Simulation summary

crystal	space group	functional	result
La<sub>2</sub>CuIn	P4/mmm	r2SCAN	imaginary part of the interband dielectric function at 0.5 eV 32; imaginary part of the interband dielectric function at 0.75 eV 28; imaginary part of the interband dielectric function at 1 eV 36; imaginary part of the interband dielectric function at 1.25 eV 35; imaginary part of the interband dielectric function at 1.5 eV 23; imaginary part of the interband dielectric function at 2 eV 23
La<sub>4</sub>SnAs<sub>2</sub>S	P2/m	r2SCAN+rVV10	imaginary part of the interband dielectric function at 0.5 eV 23; imaginary part of the interband dielectric function at 0.75 eV 20; imaginary part of the interband dielectric function at 1 eV 14; imaginary part of the interband dielectric function at 1.25 eV 10; imaginary part of the interband dielectric function at 1.5 eV 9.2; imaginary part of the interband dielectric function at 2 eV 7.5
Ca<sub>4</sub>RuAg	C2/c	r2SCAN	imaginary part of the interband dielectric function at 0.5 eV 58; imaginary part of the interband dielectric function at 0.75 eV 38; imaginary part of the interband dielectric function at 1 eV 31; imaginary part of the interband dielectric function at 1.25 eV 26; imaginary part of the interband dielectric function at 1.5 eV 22; imaginary part of the interband dielectric function at 2 eV 11
Co<sub>4</sub>InGe<sub>6</sub>	I-42m	r2SCAN	imaginary part of the interband dielectric function at 3 eV 19; imaginary part of the interband dielectric function at 5 eV 15
YSc<sub>3</sub>Ru<sub>2</sub>	P4/mmm	r2SCAN	imaginary part of the interband dielectric function at 0.5 eV 71; imaginary part of the interband dielectric function at 0.75 eV 40; imaginary part of the interband dielectric function at 1 eV 27; imaginary part of the interband dielectric function at 1.25 eV 26; imaginary part of the interband dielectric function at 1.5 eV 21; imaginary part of the interband dielectric function at 2 eV 13
Nb<sub>2</sub>WSe<sub>6</sub>	C2/m	r2SCAN+rVV10	imaginary part of the interband dielectric function at 3 eV 6.0; imaginary part of the interband dielectric function at 5 eV 11
Ba2Bi3Sb2	C2/m	r2SCAN+rVV10	imaginary part of the interband dielectric function at 0.5 eV 31; imaginary part of the interband dielectric function at 0.75 eV 36; imaginary part of the interband dielectric function at 1 eV 24; imaginary part of the interband dielectric function at 1.25 eV 21; imaginary part of the interband dielectric function at 1.5 eV 24; imaginary part of the interband dielectric function at 2 eV 19
Ca<sub>2</sub>Pd	Pnma	r2SCAN	imaginary part of the interband dielectric function at 0.5 eV 49; imaginary part of the interband dielectric function at 0.75 eV 34; imaginary part of the interband dielectric function at 1 eV 40; imaginary part of the interband dielectric function at 1.25 eV 32; imaginary part of the interband dielectric function at 1.5 eV 18; imaginary part of the interband dielectric function at 2 eV 7.3
MoZnGa₂	I4/mmm, no. 139	r2SCAN	imaginary part of the interband dielectric function at 0.5 eV 3.3; imaginary part of the interband dielectric function at 0.75 eV 6.6; imaginary part of the interband dielectric function at 1 eV 8.4; imaginary part of the interband dielectric function at 1.25 eV 9.6; imaginary part of the interband dielectric function at 1.5 eV 10; imaginary part of the interband dielectric function at 2 eV 13
Sc<sub>3</sub>Zr<sub>2</sub>Si<sub>3</sub>	P6<sub>3</sub>/mcm	r2SCAN	imaginary part of the interband dielectric function at 3 eV 12; imaginary part of the interband dielectric function at 5 eV 11
SrPd8P2	C2/m	r2SCAN	imaginary part of the interband dielectric function at 3 eV 11; imaginary part of the interband dielectric function at 5 eV 4.5
Ba<sub>2</sub>YS<sub>3</sub>	P-3m1	r2SCAN+rVV10	imaginary part of the interband dielectric function at 3 eV 0.15; imaginary part of the interband dielectric function at 5 eV 3.1
Y<sub>5</sub>Sn<sub>3</sub>P	P6<sub>3</sub>/mcm	r2SCAN	imaginary part of the interband dielectric function at 0.5 eV 25; imaginary part of the interband dielectric function at 0.75 eV 31; imaginary part of the interband dielectric function at 1 eV 30; imaginary part of the interband dielectric function at 1.25 eV 21; imaginary part of the interband dielectric function at 1.5 eV 14; imaginary part of the interband dielectric function at 2 eV 20
Ru<sub>2</sub>ZnSi	Fm-3m	r2SCAN	imaginary part of the interband dielectric function at 0.5 eV 56; imaginary part of the interband dielectric function at 0.75 eV 29; imaginary part of the interband dielectric function at 1 eV 15; imaginary part of the interband dielectric function at 1.25 eV 6.4; imaginary part of the interband dielectric function at 1.5 eV 3.4; imaginary part of the interband dielectric function at 2 eV 3.6
Ca<sub>2</sub>NiGa<sub>3</sub>	Cm	r2SCAN	imaginary part of the interband dielectric function at 0.5 eV 64; imaginary part of the interband dielectric function at 0.75 eV 44; imaginary part of the interband dielectric function at 1 eV 37; imaginary part of the interband dielectric function at 1.25 eV 18; imaginary part of the interband dielectric function at 1.5 eV 21; imaginary part of the interband dielectric function at 2 eV 20
V<sub>4</sub>W<sub>3</sub>Mo<sub>4</sub>	I4/mmm	r2SCAN	imaginary part of the interband dielectric function at 3 eV 22; imaginary part of the interband dielectric function at 5 eV 17
Zr3RhGa3Ge2	P-62m	r2SCAN	imaginary part of the interband dielectric function at 3 eV 20; imaginary part of the interband dielectric function at 5 eV 13
La<sub>3</sub>Y<sub>2</sub>Mg	P4/mmm	r2SCAN	imaginary part of the interband dielectric function at 0.5 eV 66; imaginary part of the interband dielectric function at 0.75 eV 49; imaginary part of the interband dielectric function at 1 eV 39; imaginary part of the interband dielectric function at 1.25 eV 32; imaginary part of the interband dielectric function at 1.5 eV 27; imaginary part of the interband dielectric function at 2 eV 18
CaLa<sub>2</sub>N	P-3m1	r2SCAN+rVV10	imaginary part of the interband dielectric function at 3 eV 2.8; imaginary part of the interband dielectric function at 5 eV 4.8
NiPt<sub>3</sub>Zn<sub>4</sub>	I4/mmm	r2SCAN	imaginary part of the interband dielectric function at 0.5 eV 15; imaginary part of the interband dielectric function at 0.75 eV 16; imaginary part of the interband dielectric function at 1 eV 18; imaginary part of the interband dielectric function at 1.25 eV 18; imaginary part of the interband dielectric function at 1.5 eV 17; imaginary part of the interband dielectric function at 2 eV 14
Rb<sub>4</sub>InGe<sub>3</sub>Br<sub>12</sub>	Im-3m	r2SCAN+rVV10	imaginary part of the interband dielectric function at 0.5 eV 0.00; imaginary part of the interband dielectric function at 0.75 eV 0.00; imaginary part of the interband dielectric function at 1 eV 0.13; imaginary part of the interband dielectric function at 1.25 eV 0.38; imaginary part of the interband dielectric function at 1.5 eV 1.6; imaginary part of the interband dielectric function at 2 eV 1.6
HfZrO	P3m1	r2SCAN	imaginary part of the interband dielectric function at 3 eV 12; imaginary part of the interband dielectric function at 5 eV 6.9
Ba<sub>2</sub>Pd<sub>5</sub>P<sub>4</sub>	Fmmm	r2SCAN	imaginary part of the interband dielectric function at 3 eV 6.4; imaginary part of the interband dielectric function at 5 eV 6.4
RhGaSb	F-43m	r2SCAN	imaginary part of the interband dielectric function at 0.5 eV 21; imaginary part of the interband dielectric function at 0.75 eV 20; imaginary part of the interband dielectric function at 1 eV 19; imaginary part of the interband dielectric function at 1.25 eV 19; imaginary part of the interband dielectric function at 1.5 eV 16; imaginary part of the interband dielectric function at 2 eV 14
Zr<sub>3</sub>Ru<sub>4</sub>Al	R-3m	r2SCAN	imaginary part of the interband dielectric function at 0.5 eV 32; imaginary part of the interband dielectric function at 0.75 eV 19; imaginary part of the interband dielectric function at 1 eV 14; imaginary part of the interband dielectric function at 1.25 eV 23; imaginary part of the interband dielectric function at 1.5 eV 28; imaginary part of the interband dielectric function at 2 eV 20
La5IrAu2	Pbam	r2SCAN	imaginary part of the interband dielectric function at 0.5 eV 106; imaginary part of the interband dielectric function at 0.75 eV 61; imaginary part of the interband dielectric function at 1 eV 37; imaginary part of the interband dielectric function at 1.25 eV 26; imaginary part of the interband dielectric function at 1.5 eV 23; imaginary part of the interband dielectric function at 2 eV 15
HfCo<sub>4</sub>Rh	F-43m	r2SCAN	imaginary part of the interband dielectric function at 3 eV 20; imaginary part of the interband dielectric function at 5 eV 10
SrCu2Ga3	P6/mmm	r2SCAN	imaginary part of the interband dielectric function at 0.5 eV 19; imaginary part of the interband dielectric function at 0.75 eV 14; imaginary part of the interband dielectric function at 1 eV 30; imaginary part of the interband dielectric function at 1.25 eV 48; imaginary part of the interband dielectric function at 1.5 eV 34; imaginary part of the interband dielectric function at 2 eV 14
La<sub>3</sub>NiIr<sub>2</sub>Sn<sub>3</sub>	P-62m	r2SCAN	imaginary part of the interband dielectric function at 0.5 eV 44; imaginary part of the interband dielectric function at 0.75 eV 23; imaginary part of the interband dielectric function at 1 eV 29; imaginary part of the interband dielectric function at 1.25 eV 31; imaginary part of the interband dielectric function at 1.5 eV 28; imaginary part of the interband dielectric function at 2 eV 19
IrPtSn<sub>2</sub>	Pmma	r2SCAN	imaginary part of the interband dielectric function at 0.5 eV 30; imaginary part of the interband dielectric function at 0.75 eV 18; imaginary part of the interband dielectric function at 1 eV 16; imaginary part of the interband dielectric function at 1.25 eV 19; imaginary part of the interband dielectric function at 1.5 eV 18; imaginary part of the interband dielectric function at 2 eV 13
Zr2Pd2Cu	P4/mbm	r2SCAN	imaginary part of the interband dielectric function at 0.5 eV 65; imaginary part of the interband dielectric function at 0.75 eV 53; imaginary part of the interband dielectric function at 1 eV 34; imaginary part of the interband dielectric function at 1.25 eV 25; imaginary part of the interband dielectric function at 1.5 eV 20; imaginary part of the interband dielectric function at 2 eV 17
L10 MnPd	P4/mmm	r2SCAN	imaginary part of the interband dielectric function at 0.5 eV 1.1; imaginary part of the interband dielectric function at 0.75 eV 6.4; imaginary part of the interband dielectric function at 1 eV 21; imaginary part of the interband dielectric function at 1.25 eV 33; imaginary part of the interband dielectric function at 1.5 eV 37; imaginary part of the interband dielectric function at 2 eV 42